First-principles data

Within r²SCAN+rVV10, NH2 on InP(100) (2×2) with P dimers each bearing a single H (molecular adsorbate, areal density 0.72 nm⁻²) (remark: a self-trapped state could be lower; the gap nearly closes, so it's sensitive to the cell and method; at best metastable, as a reacted form is lower in r2SCAN+rVV10) is found to have a shortest adsorbate–surface N–P distance of 1.69 Å and a maximum change in N–H bond length upon adsorption of -0.015 Å.